First-principles data

the aqueous cleavage of the Si-O bond of SiF3-OSi(OH)3 (a cluster model of SiO2) by acid hydrolysis with H3O⁺, 4 further explicit waters, etchant at 1 mol/L, associative path by ωB97M-V/SMD//B3LYP-D4 (remark: this method missed its lab check; probably too high, as the hydronium must stay beside the bond) -> G_rel of the 4th TS (Si–O bond-breaking step, 25 °C, separated reactants as reference) 48.1 kJ mol⁻¹, ΔG of the product complex vs. separated reactants (25 °C) 36.0 kJ mol⁻¹
unmodified NiAl (110) surface, ordered monolayer of the carboxylic acid C12H24O3 (R-COOH → RCOO* + ½ H2, R = 11-hydroxyundecyl), surface density 4.33 molecules per nm², 1 in each cell by BEEF-vdW on rev-vdW-DF2 geometries (remark: not checked against measurements) -> average reaction energy per adsorbate (uncoated surface and gas as reference, negative = favourable) -2.20 eV, bare-substrate work function 4.93 eV
(10-14) FeCl2 surface, reaction Fe(py)* + 2 Cl* → Fe vacancy + FeCl2(py)(g) (py = pyridine) at a top Fe atom (originally bonded to 5 Cl), 1.50 nm² surface cell by rev-vdW-DF2//r2SCAN+rVV10 (remark: not checked against measurements; includes a rearrangement of the surface; its electronic state is in doubt; the vacancy's form may be peculiar to r2SCAN+rVV10) -> desorption energy of the volatile etch product 1.28 eV
diamond-cubic germanium, C_{Ge}-S_{Ge}, lowest-energy configuration for each charge state by r2SCAN meta-GGA -> Ω_rel at q = 0 -16.4 Å3, slope of the defect formation energy versus biaxial strain in the (001) plane (tensile positive) for charge state 0 96 meV/%, minimum ∂E_form/∂ε over orientations, uniaxial tension along [110] with lateral relaxation, charge state 0 -14 meV/%, maximum ∂E_form/∂ε over orientations, uniaxial tension along [110] with lateral relaxation, charge state 0 108 meV/%
A-lanthana, Hf_{La}, total magnetic moment 1 μB for q = 0 and 0 μB for q = -1, metastable configuration at q = 0 by HISS (remark: one charge is never the lowest (negative U)) -> ΔQ (0/-1) 2.53 amu^½ Å, max. atomic displacement, 0/-1 0.09 Å
gaseous IrHF3, name: trifluorohydridoiridium by binary-encounter-Bethe (BEB) theory on G0W0 levels//ωB97X-D3(BJ) (remark: not checked against measurements) -> total electron ionization cross section at 12 eV 0.0941 Å², total electron ionization cross section at 15 eV 0.523 Å², total electron ionization cross section at 20 eV 2.19 Å², total electron ionization cross section at 30 eV 5.12 Å², total electron ionization cross section at 50 eV 7.97 Å², total electron ionization cross section at 70 eV 9.06 Å²
InGaZnO4 (space group P2/m), Hf on In's site next to Li on Zn's site, Ga and Zn ordered in rows, charge +1, spin 1/2, on the In site with 6 O at a mean 2.19 Å, about C1 symmetry, nucleus: Ga with 5 O at 1.86 to 2.11 Å, 1.97 Å from the atom with the most spin, the lower in isotropic coupling's size of 2 such by HSE06 hybrid DFT (remark: the isotropic part lacks core polarization) -> ⁶⁹Ga principal hyperfine coupling constant (smallest in magnitude) -63.2 MHz, ⁶⁹Ga principal hyperfine coupling constant (second largest in magnitude) -64.9 MHz, principal value of A(⁶⁹Ga) with the greatest magnitude -67.1 MHz
rutile TiO2 codoped with 1 Y_Ti and 1 Sb_Ti per 16 f.u., most stable configuration found, cell and ions fully relaxed, Cm symmetry by GGA-PBEsol (remark: not checked against measurements; the rutile cell can't hold a distortion that may lower it) -> theoretical bandgap 1.86 eV
tetragonal SrTiO3 (space group I4/mcm), Cu on Ti's site, net spin 1 μB at charge +2 and 0 μB at charge +1 by HISS (remark: a lower electronic state was found; the carrier changes its orbital on the way; depends on the cell's size; may include a distortion of the host itself; such barriers missed their lab check, and real ones can be far lower) -> classical barrier to electron trapping by the defect in charge state +2, from configuration-coordinate curves 0.55 eV, non-radiative electron-capture barrier by Marcus theory, starting from charge state +2 0.64 eV, nonradiative hole capture barrier in the Marcus approximation, charge state +1 before capture 0.06 eV
initially bare 4H-SiC(11-20), after adsorbing 14.9 F per nm², removal of one surface atom as SiF4(g), 1.07 nm² cell by HSE06//r2SCAN+rVV10 (remark: not checked against measurements; a rebuilt layer, which a real surface needn't reach; an upper bound) -> energy cost of removal at the easiest site found, with any ligands abstracted from the surface 1.17 eV
gaseous RhMeCl2, name: dichloro(methyl)rhodium by binary-encounter-Bethe (BEB) theory on G0W0 levels//ωB97X-D3(BJ) (remark: not checked against measurements; a ground state's spin is unsure) -> total electron ionization cross section at 10 eV 0.0103 Å², total electron ionization cross section at 12 eV 0.469 Å², total electron ionization cross section at 15 eV 2.55 Å², total electron ionization cross section at 20 eV 6.26 Å², total electron ionization cross section at 30 eV 11.2 Å², total electron ionization cross section at 50 eV 15.0 Å²
a-Ga-Zn-O (cation ratio Ga:Zn = 1:1), Zn atom (bonded to 4 O at 1.95 to 2.01 Å), undefected host, quenched structure no. 5 by r2SCAN meta-GGA (remark: such values missed their lab check; a learned potential made the glass) -> zinc-67 quadrupolar coupling C_Q 32.4 MHz, asymmetry parameter η of the electric field gradient tensor 0.44